Computed values

Formula; Case; Functional; Remark; C_Q (e²qQ/h) of ¹⁷O [MHz]
low-density a-InGaZnO4 model with ρ = 5.24 g·cm⁻³; "O atom (bonded to 2 In and 2 Zn; 3.98 Å from the defect) at an O vacancy holding one H (charge -1; as H on metal; the missing O was bonded to 1 In, 2 Ga and 1 Zn; nearest metals Zn at 1.6 Å, In at 2.0 Å, Ga at 2.3 Å, In at 3.2 Å and Ga at 3.4 Å)"; HSE06 on r²SCAN geometries; "such values missed their lab check; a learned potential made the glass; it may ionize in a larger cell; metals trap two of the electrons, and in HSE06 such forms are almost never as stable as charge +1"; 3.24